Calculated properties

| compound | space group | case | method | result | measured |
|---|---|---|---|---|---|
| Ba2SrV2O8 | R-3m, #166 | - | DFT (r2SCAN) | a-axis lattice constant 5.741 Å; c lattice constant 21.05 Å; calculated density 4.908 g/cm³; average nearest-neighbour interatomic distance 1.905 Å | - |
| HgZnSe2 | P63mc | - | DFT (r2SCAN) | a-axis lattice constant 4.164 Å; c lattice constant 13.84 Å; calculated density 6.775 g/cm³; average nearest-neighbour interatomic distance 2.512 Å | - |
| Li2SnI4 | C2/m | - | DFT (r2SCAN) | a-axis lattice constant 14.91 Å; cell length b 4.656 Å; c lattice constant 7.768 Å; calculated density 4.055 g/cm³; average nearest-neighbour interatomic distance 2.818 Å; β (conventional cell) 103.5 degrees | - |
| Rb3CuI2 | Immm, #71 | biaxially strained by +1% in the (001) plane | hybrid DFT (HSE06) | a-axis lattice constant 5.270 Å; cell length b 7.480 Å; c lattice constant 15.60 Å; calculated density 3.099 g/cm³; average nearest-neighbour interatomic distance 3.691 Å; shortest Rb–neighbor distance in the first coordination shell 3.674 Å | - |
| Ga2Al3As5 | Cm, #8 | - | hybrid DFT (HSE06) | a-axis lattice constant 13.33 Å; cell length b 4.020 Å; c lattice constant 9.843 Å; calculated density 4.306 g/cm³; average nearest-neighbour interatomic distance 2.460 Å; β (conventional cell) 119.5 degrees | - |
| As4S3O | P1, #1 | biaxially strained by +1.5% in the (001) plane | r2SCAN+D3(BJ) | a-axis lattice constant 5.581 Å; cell length b 5.603 Å; c lattice constant 6.508 Å; calculated density 3.754 g/cm³; average nearest-neighbour interatomic distance 2.117 Å; shortest S–neighbor distance in the first coordination shell 2.262 Å | - |
| In4S4TeSe | Imm2, #44 | - | DFT (r2SCAN) | a-axis lattice constant 7.429 Å; cell length b 7.600 Å; c lattice constant 11.25 Å; calculated density 4.153 g/cm³; average nearest-neighbour interatomic distance 2.511 Å | - |
| Nb5Ru | P4/mmm, #123 | - | DFT (r2SCAN) | a-axis lattice constant 3.239 Å; c lattice constant 9.834 Å; calculated density 9.101 g/cm³; average nearest-neighbour interatomic distance 2.804 Å | - |
| Ge5C3 | Cm, #8 | biaxially strained by +1% in the (001) plane | DFT (r2SCAN) | a-axis lattice constant 11.11 Å; cell length b 3.444 Å; c lattice constant 6.187 Å; calculated density 5.660 g/cm³; average nearest-neighbour interatomic distance 1.921 Å; shortest C–neighbor distance in the first coordination shell 1.576 Å | - |
| AgAuAl2O4 | P-6m2, #187 | at 5 GPa | DFT (r2SCAN) | a-axis lattice constant 2.861 Å; c lattice constant 12.17 Å; calculated density 8.139 g/cm³; average nearest-neighbour interatomic distance 1.951 Å; shortest Al–neighbor distance in the first coordination shell 1.902 Å; maximum distance from Al to its first-shell neighbors 1.906 Å | - |
| Ru4RhPt | P-6m2, #187 | - | DFT (r2SCAN) | a-axis lattice constant 2.718 Å; c lattice constant 13.00 Å; calculated density 14.03 g/cm³; average nearest-neighbour interatomic distance 2.618 Å | - |
| lutetium fluoride | P-3m1, #164 | - | DFT (r2SCAN) | a-axis lattice constant 3.867 Å; c lattice constant 4.268 Å; calculated density 6.969 g/cm³; average nearest-neighbour interatomic distance 2.207 Å; mean separation ⟨d⟩ between lutetium and its 8 closest neighbors 2.244 Å | LuF3 (Pnma): density 8.44 g/cm³ |
| BaLa2Se3 | P-3m1 | - | DFT (r2SCAN) | a-axis lattice constant 4.407 Å; c lattice constant 10.97 Å; calculated density 5.869 g/cm³; average nearest-neighbour interatomic distance 3.100 Å; shortest La–neighbor distance in the first coordination shell 3.049 Å; maximum distance from La to its first-shell neighbors 3.099 Å | - |
| Nb11Os | Immm | at 3 GPa | DFT (r2SCAN) | a-axis lattice constant 4.615 Å; cell length b 6.531 Å; c lattice constant 13.77 Å; calculated density 9.701 g/cm³; average nearest-neighbour interatomic distance 2.789 Å; shortest Os–neighbor distance in the first coordination shell 2.771 Å | - |
| NbPd2Al | P4/mmm, #123 | at 4 GPa | DFT (r2SCAN) | a-axis lattice constant 2.844 Å; c lattice constant 7.312 Å; calculated density 9.346 g/cm³; average nearest-neighbour interatomic distance 2.637 Å; shortest Al–neighbor distance in the first coordination shell 2.568 Å; maximum distance from Al to its first-shell neighbors 2.844 Å | - |
| CuAsTe | Pnma | - | DFT (r2SCAN) | a-axis lattice constant 12.34 Å; cell length b 4.187 Å; c lattice constant 5.740 Å; calculated density 5.957 g/cm³; average nearest-neighbour interatomic distance 2.411 Å | - |